Calculated properties

Hf2ZrS3Se3 (P31m)
functional: rVV10
mean electron mass: 0.59 electron masses

GaB2N3 (Amm2)
functional: hybrid DFT (HSE06)
mean electron mass: 0.54 electron masses

Cd3Zn2Se3TeS (Cm)
functional: PBEsol+D3(BJ)
mean electron mass: 0.07 electron masses

MgCdZnS3 (P63mc)
functional: DFT (r2SCAN)
mean electron mass: 0.20 electron masses

ZnCdSnGeAs4 (P1)
functional: r2SCAN+rVV10
remark: doubtful: the gap is so narrow that the bands may be inverted
mean electron mass: 0.02 electron masses

Sc2Ag2SnS6 (C2/m)
functional: DFT (r2SCAN)
mean electron mass: 0.68 electron masses

ScIn3Al3N7 (Cm)
functional: DFT-PBEsol
mean electron mass: 0.22 electron masses

ZnIn2Se2S2 (Cmm2)
functional: vdW-DF
mean electron mass: 0.15 electron masses